{"compound": "orthorhombic V6Cu3Ag", "space_group": "Amm2", "method": "SOGGA", "remark": "doubtful: it includes the strain energy of another functional's geometry", "ΔH_f [eV per atom]": 0.08}
{"compound": "hexagonal Hf3Zr3GaBi2", "space_group": "P-62m", "method": "PBEsol", "ΔH_f [eV per atom]": -0.45}